## intermetallic LuHf2Zr [P-6m2, No. 187]
MACE-MPA-0 (machine-learned potential) results
polycrystalline shear modulus in the Voigt-Reuss-Hill approximation: 40.89 GPa
E_Hill: 104.6 GPa
C11: 138.6 GPa
C12: 64.97 GPa
C13: 42.55 GPa
C33: 135.1 GPa